Simulation summary

rhombohedral LiTlGaSbO6 (#146)
functional: HSE06
calculated E_g^dir: 2.59 eV